Simulation summary

Within PBEsol+DMFT, chromium-site cadmium (CdCr) in Na₂ScCrSe₄ (P2/m) (1 in every 4 substituted) is found to have a largest long-lived d-shell local moment in the paramagnetic state of 3.287 μB and a largest instantaneous d-shell magnetic moment of 3.491 μB.